compound, symmetry, case, functional, remark, formation energy [eV]
ordered Mg0.25Cd0.5Zn0.25S, "P3m1, No. 156", "neutral vacant S site (next to 1 Cd and 3 Mg), 32-atom cell, from the pure elements", DFT (PBE), doubtful: it includes the strain energy of another functional's geometry, 3.28
Zn2PBr, R3m, "neutral Zn vacancy (3-fold site), 28-atom cell, from the pure elements", DFT (PBEsol), -, 2.44
zinc blende carborundum, -, "neutral F interstitial, 54-atom cell, Si-rich", DFT (PBEsol), doubtful: it includes the strain energy of another functional's geometry, 2.50
ordered W0.5Mo0.5SeS, "P3m1, No. 156", "neutral vacant Se site (site 3 of 4), 36-atom cell, from the pure elements", PET-OMAD-S (machine-learned potential), doubtful: it includes the strain energy of another functional's geometry, 2.89
Nb2CSn MAX phase, -, "neutral vacant Nb site, 32-atom cell, from the pure elements", PET-OMat-S (machine-learned potential), -, 2.67
Al3 O6 Y1, "R3, No. 146", "neutral vacant Al site (site 2 of 3), 40-atom cell, from the pure elements", revTPSS, doubtful: it includes the strain energy of another functional's geometry, 11.28
HfSiSe (hafnium silicon selenide), "P4/nmm, No. 129", "neutral vacant Si site, 24-atom cell, from the pure elements", MACE-MPA-0 (machine-learned potential), doubtful: it relaxed to a cell whose proportions differ from the given one's by over 8%, 2.07
A15 trivanadium silicide, "Pm-3n, No. 223", "neutral vacant vanadium site, 32-atom cell, Si-rich", DFT (PBEsol), -, 1.69
SiO2 (silicon(IV) oxide), "C2, No. 5", "neutral vacant O site (site 2 of 5), 36-atom cell, O-rich", DFT (PBEsol), -, 5.53
Mg2CdZn3O6, P3m1, "neutral O vacancy (site 2 of 6), 48-atom cell, from the pure elements", DFT (PBE), doubtful: it includes the strain energy of another functional's geometry, 3.78
ordered Hf0.75Zr0.25O2, "P1, No. 1", "neutral vacant O site (site 1 of 8), 36-atom cell, from the pure elements", DFT (PBE), doubtful: it includes the strain energy of another functional's geometry, 6.36
G-phase Ti6Ni16Ge7, -, "neutral native Ni interstitial, 29-atom cell, from the pure elements", PET-OMat-S (machine-learned potential), -, -0.33
K3NbO8, I-42m, "neutral O vacancy (5-fold site), 24-atom cell, from the pure elements", DFT (LDA), doubtful: it includes the strain energy of another functional's geometry, 0.45
ordered In0.5Ga1.5O3, "Cm, No. 8", "neutral vacant O site (site 2 of 6), 30-atom cell, from the pure elements", MACE-MPA-0 (machine-learned potential), -, 4.55
ordered Al0.25In0.25Ga0.5P, "I-42m, No. 121", "neutral Ga antisite on the In site, 32-atom cell, from the pure elements", DFT (PBEsol), -, -0.37
ordered Zr0.5Ti0.5N, "R-3m, No. 166", "neutral vacant Ti site, 28-atom cell, from the pure elements", DFT (PBEsol), -, 3.51